First-principles data

LDA run on Sr3InAlSi2 (space group Imm2), (010) surface plane, d_slab = 9.5 Å finished: vacuum work function = 2.21 eV